## tetragonal TaB₂ [I4₁/amd], (100)-oriented surface, 9.5 Å film
HISS results
density of states within about 0.2 eV of the Fermi level: 0.168 states/eV per atom

## orthorhombic CaCu₂In [Pmma], (001)-oriented surface, 21.5 Å film
DFT (PBEsol) results
density of states within about 0.2 eV of the Fermi level: 0.519 states/eV per atom

## tetragonal ZrRuPdGa [I4̄m2], (100)-oriented surface, 8.4 Å film
HSEsol results
density of states within about 0.2 eV of the Fermi level: 0.418 states/eV per atom

## Sc₂NiAl, (110)-oriented slab, about 9 Å thick, with In for the outermost Al
DFT (r2SCAN) results
density of states within about 0.2 eV of the Fermi level: 0.743 states/eV per atom

## cubic BaAuGa [P2₁3], (001)-oriented surface, 13.8 Å film
r²SCAN+SOC results
density of states within about 0.2 eV of the Fermi level: 0.444 states/eV per atom

## monoclinic ZrGa₂Al₃ [C2/c], (001)-oriented surface, 11.7 Å film
DFT (LDA) results
density of states within about 0.2 eV of the Fermi level: 0.348 states/eV per atom

## trigonal RuAgCu₂ [P3m1], (112̄0)-oriented surface, 6.6 Å film
DFT (PBEsol) results
density of states within about 0.2 eV of the Fermi level: 0.728 states/eV per atom
largest spin moment on one atom: 0.000 μB

## rhombohedral CoNiCu₃ [R3m]
HISS results
density of states within about 0.2 eV of the Fermi level: 0.274 states/eV per atom
spin polarisation near the Fermi level: -26.64 %
largest spin moment on one atom: 2.123 μB

## TaNiAl₂, (110)-oriented slab, about 8 Å thick (on the ordered crystal's own axes)
TASK results
density of states within about 0.2 eV of the Fermi level: 0.404 states/eV per atom

## Ga3AlP2Sb2 [R3m]
DFT (PBEsol) results
density of states within about 0.2 eV of the Fermi level: 0.040 states/eV per atom
shear modulus (Hill average): 35.91 GPa
Young's modulus (Hill average): 90.50 GPa
elastic constant C11: 112.5 GPa
elastic constant C12: 38.63 GPa
elastic constant C13: 32.64 GPa

## rhombohedral BaCu₂In [R3̄m]
OFR2 results
density of states within about 0.2 eV of the Fermi level: 0.572 states/eV per atom
mean Fermi velocity: 5.248 10⁵ m/s

## B19 VPt, (001)-oriented surface, 4.7 Å film
rev-vdW-DF2 results
density of states within about 0.2 eV of the Fermi level: 1.376 states/eV per atom